Calculated properties

Mg2HfTi2CN4 (#160) by DFT (r2SCAN) => G 162 GPa, elastic modulus (E) 389 GPa
TeSe2 (Pbca) by r²SCAN+rVV10 => magnetic moment per atom 0.0 μB/atom